According to r2SCAN, tetragonal RhNi3Ca2As4 in P-4m2 has an electron occupation of the 4p subshell per arsenic atom of 3.9 and an occupied As 4p band centre relative to E_F of -4.15 eV.